Calculated properties

[rev-vdW-DF2] CH2CCHCCH2 on Al-terminated θ-CuAl2(001): shortest bond from adsorbate C to surface Al = 1.98 Å, longest C-C bond length within the adsorbate = 1.51 Å
[rev-vdW-DF2] CH3CCHC(CH3)O adspecies on the Al termination of RuAl(100): shortest bond from adsorbate C to surface Al = 2.07 Å, shortest bond from adsorbate O to surface Al = 1.79 Å, longest C-C bond length within the adsorbate = 1.53 Å, C-O bond length within the adsorbate = 1.34 Å
[rev-vdW-DF2] CH2CH2CH2CH2CH ring adsorbed on Al/Ni-terminated NiAl(110): shortest bond from adsorbate C to surface Al = 2.07 Å, longest C-C bond length within the adsorbate = 1.55 Å
[rev-vdW-DF2] CH3NCH2 on the Al/Sc-terminated (111) surface of Al3Sc: shortest bond from adsorbate C to surface Al = 2.13 Å, shortest bond from adsorbate C to surface Sc = 2.39 Å, shortest bond from adsorbate N to surface Al = 1.94 Å, shortest bond from adsorbate N to surface Sc = 2.21 Å, longest C-H bond length within the adsorbate = 1.12 Å, longest C-N bond length within the adsorbate = 1.47 Å